Calculated properties

TaWSe4 (P-6m2), +1.5% biaxial strain in the (0001) plane; rev-vdW-DF2; average DOS within approximately ±0.2 eV of the Fermi level 0.436 states/eV per atom; strain energy 5.893 meV atom⁻¹; average in-plane stress (tensile positive) 3.026 GPa
Ni5IrFe2 (I4/mmm, #139), P = 16 GPa; PBE+rVV10L; average DOS within approximately ±0.2 eV of the Fermi level 0.920 states/eV per atom; spin polarisation in the vicinity of the Fermi level -32.39 %; highest spin magnetic moment among all atomic sites 2.764 μB
Al3CuPtTi (Amm2, #38); PBEsol; average DOS within approximately ±0.2 eV of the Fermi level 0.468 states/eV per atom
NiCoPAs (Pmm2, #25), P = 8 GPa; SCAN; average DOS within approximately ±0.2 eV of the Fermi level 0.535 states/eV per atom